First-principles data

crystal & system & functional & remark & average reaction energy per adsorbate (uncoated surface and gas as reference, negative = favourable) [eV] & substrate work function before coating [eV] \\
\hline
bare Cu(111) surface & ordered monolayer of the phosphonic acid C12H11O3P (R-PO(OH)2 → RPO3H* + ½ H2, R = biphenyl-4-yl), molecular coverage 5.21 nm⁻², 2 per periodic cell & r2SCAN+rVV10 on rev-vdW-DF2 geometries & not checked against measurements & -1.61 & 4.95 \\